First-principles data

When the F-F pair (F(O)–F(O)) in orthorhombic hafnium oxide (Pca21) (charge -1, spin 1/2, on the O site with 3 Hf at a mean 2.10 Å and the O site with 4 Hf at a mean 2.18 Å, about C1 symmetry, nucleus: Hf with 6 O at 2.07 to 2.42 Å, with the most spin) is calculated with r2SCAN on HSE06 geometries (remark: this charge is never the stable one; the electron may be partly the host's own), the site spin magnetisation (Voronoi-cell integration) is 0.198 electrons.